First-principles data

r2SCAN+rVV10 predicts that a vacuum-separated HfO$_{2}$ (001) slab containing 6 cation planes and constructed from the antipolar orthorhombic structure (space group Pbca) (2 adsorbed H$_{2}$O per face per 52 Å² surface unit cell, indices based on a 10.0 × 5.2 × 5.0 Å unit cell) (remark: not checked against measurements; sensitive to the arrangement of H; the k-mesh can miss a band edge) has an IE (higher-E$_{vac}$ face) of 7.14 eV, an ionisation energy on the lower-vacuum-level side of 6.75 eV, an electron affinity referenced to the higher of the slab's two vacuum levels of 2.55 eV, an electron affinity of the surface with the lower vacuum level of 2.16 eV and a calculated bandgap energy (counting any surface states) of 4.58 eV.

one-shot HSE06 on r2SCAN+rVV10 orbitals and geometries predicts that a free-standing (111) film of 6 cation layers cut from polar orthorhombic (Pca21) Hf0.5Zr0.5O2 (polar axis c, Hf and Zr in alternate planes, bare) (remark: this method missed its lab check; the k-mesh can miss a band edge) has an ionisation energy from the bulk band edge (polarisation's positive face) of 6.90 eV and an ionisation energy I from bulk E$_{v}$ at the surface with negative bound charge of 9.20 eV.

one-shot HSE06 on r2SCAN+rVV10 orbitals and geometries gives a free-standing (011) film of 8 cation layers cut from polar orthorhombic (Pca21) ZrO2 (polar axis c, in-plane lattice relaxed, with areas as cut, bare, faces named by its polarization as cut) (remark: not checked against measurements; the film left that phase as it relaxed, and what it became depends on the search; the k-mesh can miss a band edge) an ionization energy at the positive polar face of 7.61 eV, an ionisation energy at the polarisation's negative face of 7.61 eV, an electron affinity of the positive polar surface of 2.02 eV, an electron affinity of the negative polar surface of 2.02 eV and a calculated bandgap energy (counting any surface states) of 5.59 eV.